DFT results

formula  space group  case  functional  remark  result
rhombohedral LaAlO3  R-3c  Mg on Al's site next to N on O's site  DFT-HSE06  Mg_Al–N_O(+1) is lower with its parts further apart; Mg_Al–N_O(0) is lower with its parts further apart  metastable transition level above valence band (+1/0) 1.60 eV; metastable transition level below conduction band (+1/0) 3.86 eV
intermetallic ScAuGa2  P4/mmm  -  DFT-r2SCAN  -  field gradient Vzz (Au) 3.66 ×10²¹ V/m²; field gradient's asymmetry (Au) 0.00
Ca3Al2Ge3O12  Ia-3d  at 300 K  DFT-r2SCAN  -  frequency below which heat is carried (50%) 62 cm-1; frequency below which heat is carried (90%) 144 cm-1
potassium cerium uranium selenide K3CeU3Se8  R-3m  -  r²SCAN+rVV10  -  mean Bader basin volume (K) 22.1 Å³; mean Bader basin volume (Ce) 21.2 Å³; mean Bader basin volume (U) 22.2 Å³; mean Bader basin volume (Se) 39.7 Å³
intermetallic Zr5TiNi6  C2/m  -  DFT-r2SCAN  -  electrons per atom (filled shells, Zr 4d) 3.1; band centre from the Fermi level (filled shells, Zr 4d) -2.36 eV; electrons per atom (filled shells, Ti 3d) 3.0; band centre from the Fermi level (filled shells, Ti 3d) -2.53 eV; electrons per atom (filled shells, Ni 3d) 8.8; band centre from the Fermi level (filled shells, Ni 3d) -2.54 eV
La4CoAg3  P4/mmm  -  r²SCAN + spin-orbit coupling  -  magnetic anisotropy constant 0.054 MJ/m³; magnetic anisotropy energy 0.071 meV per magnetic atom
FeCo14Zn  Amm2  -  r²SCAN + spin-orbit coupling  -  orbital moments (spins along b, Fe) 0.063 μB; orbital moments (spins along c, Fe) 0.057 μB
intermetallic VOs  Pm-3m  -  DFT-r2SCAN  -  spin wave stiffness 1670 meV Å²; exchange stiffness 18 pJ/m